Simulation summary

C1 Ge2 Si1 (Pmm2) (under biaxial strain of -1.5% in the (001) plane) was studied in optPBE-vdW, where its mean density of states in a window of roughly ±0.2 eV centred on EF equals 0.238 states/eV per atom and its average electron speed at the Fermi level equals 8.819 10⁵ m/s.
Within rMS-RPBEl, TaPd3 (Pmmn) (on the lattice of TaNi3) is found to have a calculated bandgap of 0.0 eV.
Within BEEF-vdW, C1 N2 V3 (Immm) is found to have an average volume per atom of 9 A^3/atom.
Within r²SCAN+SOC, Pt3 V1 (Pm3̄m) (ε_[001] = -3%, uniaxial) is found to have a mean density of states in a window of roughly ±0.2 eV centred on EF of 0.943 states/eV per atom, a largest local spin magnetic moment μ_spin of 1.679 μB and a largest absolute orbital contribution to an atom's magnetic moment of 0.054 μB. Experimentally, unstrained Pt3 V1 (phase not stated) has an ordered moment of 1 μB (for V, 1.7 K, atomically ordered).